Computed values

At the HSE06 level, a zirconium dopant on a boron site in zinc-blende BP (#216) (relaxed off-site Zr configuration, +1 charge state) (remark: from a small supercell, whose images affect the defect strongly) shows a distance r(Zr–P) to the 3 nearest P atoms adjacent to Zr or to its site before relaxation of 2.32 Å, a k_stretch(Zr–P) for the 3 nearest P neighbouring Zr or its starting site of 18.0 eV/Å², a distance r(Zr–B) to the 3 nearest B atoms adjacent to Zr or to its site before relaxation of 2.57 Å, a k_stretch(Zr–B) for the 3 nearest B neighbouring Zr or its starting site of 3.0 eV/Å², an interatomic distance between Zr and the 4th nearest of the phosphorus atoms neighboring it or its starting position of 2.73 Å and a Zr–P bond-stretching force constant (4th closest P atom among the neighbours of Zr and of its original site) of 4.8 eV/Å².